LDA run on BaAg2GeSe2S2 in Fmm2 (remark: doubtful: it includes the strain energy of another functional's geometry) finished: energy of mixing from BaAg2GeS4 and BaAg2GeSe4 in the I-42m structure = 8.653 meV/atom